Formula & Symmetry & System & Functional & Remark & Result \\
\hline
gas-phase abstraction SiH(N(CH3)2)3 + Br → Si(N(CH3)2)3 + HBr & - & - & ωB97X-D3(BJ) & - & reaction entropy ΔS$_{r}$ (298 K, 1 bar) 43.9 J/(mol K); ZPE contribution to the enthalpy of reaction -9.4 kJ/mol \\
(Ca, Hf)-codoped w-AlN with Ca on 8.33% and Hf on 8.33% of cation sites & - & (0001) film at +3% biaxial strain, one quasi-random Al40Ca4Hf4N48 cell, lowest unconstrained path found for polarization reversal in 48 formula units & PBEsol & not checked against measurements & ferroelectric switching barrier 56.8 meV per formula unit \\
Ta_Zn-doped Zn$_{2}$SnO$_{4}$ (P$_{4122}$) at 6.25% site fraction, 1.5×10²¹ Ta/cm³ & - & periodic array of neutral dopants, site beside 6 O, at the undoped r2SCAN lattice, site symmetry 1, no spin-orbit coupling & HSE06 on r2SCAN geometries & not checked against measurements & minority-channel Ta d-level centroid in the conduction band, E − E$_{VBM}$ 6.53 eV; E − E$_{V}$ at the bottom of the minority-spin Ta d conduction-band level 6.09 eV; upper edge of the minority-spin tantalum d level in the conduction band above the valence-band maximum 7.10 eV; occupation of the minority-spin Ta d state in the CB 0.0 %; localisation on Ta of the minority-spin Ta d level resonant in the conduction band 41 % \\
reaction Co(tmeda)Cl2* → Co(CH3N(CH3)CH2CHN(CH3)CH3)Cl2* + H* on Si-terminated CoSi2(111) precovered with 8.1 H per nm² & - & 1.49 nm² cell, tmeda: tetramethylethylenediamine & RPBE//rev-vdW-DF2 & the layer has a lower arrangement that the search missed; the barrier may be too low, as DFT didn't follow the whole path; the clean surface was searched harder than the layer; the clean surface's value is doubtful & difference in gas-referenced transition-state energy between the covered and clean surfaces (covered − clean) 0.56 eV \\
sublimation Zn2(C6H19N4Si)2(hmds)2(s) → Zn2(C6H19N4Si)2(hmds)2(g) (C6H19N4Si has SMILES CN(C)[Si]([NH-])(N(C)C)N(C)C) & - & molecular crystal, space group P21/c, 2 formula units per primitive cell & PBE0-D4//rev-vdW-DF2 & the same calculation in rev-vdW-DF2 missed its lab check on differences between like compounds & static sublimation energy without vibrational contributions 159.3 kJ/mol; ΔH$_{sub}$(298 K) estimated as ΔE$_{static}$ − 2RT 154.3 kJ/mol; ΔE$_{disp}$ (D4 part of the static sublimation energy) 200.2 kJ/mol \\
short-circuited HfN(111)/Ga$_{0.67}$Sc$_{0.33}$N(0001)/HfN(111) capacitor with a wurtzite film and Hf-terminated electrodes & - & 8 cation planes thick, ordered alloy with zigzag chains of the rarer cation, rock-salt HfN strained to fit the film, single domain, planes counted from the interface that the polarization points away from & r2SCAN+rVV10 & not checked against measurements; an interface reacted & average Bader charge of the cations in cation plane 7 1.24 e; average Bader charge of the cations in cation plane 8 0.46 e \\
4H-silicon carbide & - & carbon on the silicon site neighboring silicon on the carbon site (C$_\text{Si}$–Si$_\text{C}$), 4H polytype, charge 0, on the Si site with 4 C at 1.88 to 1.89 Å and the C site with 4 Si at 1.88 to 1.90 Å & r2SCAN & such values missed their lab check; the frozen core may make Si's shifts 10 to 20% too large & Si 2p initial-state CLS (binding-energy scale, perfect-crystal reference) of one atom at a distance of 0.9 Å from the defect centre -2.10 eV; initial-state E$_{B}$(defective) − E$_{B}$(pristine) for Si 2p, averaged over 3 atoms 2.7 Å from the defect center -0.55 eV; initial-state E$_{B}$(defective) − E$_{B}$(pristine) for Si 2p, averaged over 5 atoms 3.1 Å from the defect center 0.07 eV; Si 2p initial-state CLS (binding-energy scale, perfect-crystal reference) of one atom at a distance of 3.6 Å from the defect centre -0.12 eV; initial-state E$_{B}$(defective) − E$_{B}$(pristine) for Si 2p, averaged over 2 atoms 3.7 Å from the defect center -0.11 eV \\
amorphous InGaZnO_x (In/Ga/Zn molar ratio 3/2/1) & - & O atom (bonded to 2 In and 2 Zn at 1.93 to 2.22 Å), defect-free, quenched sample 4 & HSE06 on r2SCAN geometries & such values missed their lab check; a learned potential made the glass & C_Q(¹⁷O) 2.63 MHz \\
diffusive transport of magnesium along the Σ3[1$\bar{1}$0](111) symmetric tilt GB in aluminum (fcc) & - & - & r2SCAN & this method missed its lab check & migration energy of the substitutional magnesium–aluminum vacancy complex along [1$\bar{1}$0] 0.73 eV; migration energy of the substitutional magnesium–aluminum vacancy complex along [11$\bar{2}$] 0.73 eV \\
palladium monosilicide & Pnma & Cl at a vacancy of Si near Si on Pd's site & LAK + defect scattering theory & not checked against measurements; less reliable, as a host atom has left its site & orientationally averaged specific residual resistivity (dilute limit) 48.0 μΩ cm per at.% \\
free-standing GeO$_{2}$(110) thin film (rutile, P42/mnm, 6 cation layers) & - & 2×1 cell, bare, doped with 2 N for O and 1 O vacancy per 36 Å² cell, dopants in the second cation layer & r2SCAN on r2SCAN+rVV10 geometries & not checked against measurements & dopant solution energy referenced to NH$_{3}$ (taken up) and H$_{2}$O (released) 2.305 eV per N; doping-induced change in the vacuum level difference (dopant-side surface minus opposite surface) -1.69 eV \\
surface AlH(CH$_{3}$)$_{2}$ splitting into AlH(CH$_{3}$) and CH$_{3}$, all adsorbed, on Al/Sc-terminated Al$_{3}$Sc(111) precovered with 3.0 C5H5 (Cp) per nm² & - & 2.03 nm² cell & r2SCAN+rVV10//rev-vdW-DF2 & the same calculation in rev-vdW-DF2 missed its lab check on clean surfaces' barriers; the surface itself rearranges; may include a further rebuilding of the surface & barrier height from the adsorbed reactant to the transition state 0.71 eV; reverse barrier referenced to the products adsorbed separately 1.00 eV; transition-state energy referenced to the vapor-phase reactant -0.67 eV \\
RuTi & Pm-3m & dissolved Ga, rich limits set by the pure elements or spontaneous vacancies, ignoring other compounds & r2SCAN & this method missed its lab check; this route is in doubt & activation energy for Ru-vacancy-mediated diffusion at equilibrium under Ru-rich conditions, referenced to the most stable site 9.62 eV; equilibrium activation energy for diffusion by the Ti vacancy mechanism, relative to its most stable site (Ru-rich limit) 4.98 eV; equilibrium activation energy for diffusion by the Ru vacancy mechanism, relative to its most stable site (Ti-rich limit) 5.38 eV; activation energy for Ti-vacancy-mediated diffusion at equilibrium under Ti-rich conditions, referenced to the most stable site 7.53 eV \\
the reaction CHC* → CH* + C* on Al-terminated NiAl(100) & - & - & rev-vdW-DF2 & this method missed its lab check & barrier height from the adsorbed reactant to the transition state 1.52 eV \\
theta-aluminum oxide & - & diffusion of interstitial potassium, path: the lowest for long-range travel along one line, charge +1 & HSE06 & not checked against measurements & barrier height for migration 0.77 eV; migration volume (positive if pressure raises the barrier) 2.0 Å3; dE_m/dε for in-plane biaxial strain, (001) plane (ε > 0 in tension) -363 meV/%; dE_m/dε (uniaxial stress ∥ [100], tensile ε > 0) -123 meV/% \\
AlN(0001), with NH2 on three in four of the top Al atoms and NH3 on the rest & - & recoil ejection of Al(NH3) from the surface, kick along the outward normal to the group Al(NH3) as a whole, which has 3 Al-N bonds to the surface and whose Al lies 2.54 Å below the highest atom, 1.00 nm² cell at 0 K, one trajectory after a recoil of 23.66 eV, the departing fragment being the kicked atoms with any ligands that hung on them, less any that have broken away & r2SCAN molecular dynamics & - & normal kinetic energy of the departing fragment at 5.31 fs 22.05 eV; normal kinetic energy of the departing fragment at 10.67 fs 18.77 eV; normal kinetic energy of the departing fragment at 15.98 fs 15.71 eV; normal kinetic energy of the departing fragment at 22.75 fs 12.74 eV; normal kinetic energy of the departing fragment at 30.12 fs 11.09 eV; normal kinetic energy of the departing fragment at 37.37 fs 10.10 eV \\